DFT results

We ran DFT-r2SCAN on Ta2Ti3WMo10 in Pmmm, No. 47 and found that its calculated band-gap energy is 0.00 eV.